formula, space group, system, functional, theoretical energy gap [eV]
(010) Ga2In3P5 surface, Imm2, film thickness 10.1 Å, HSEsol, 1.70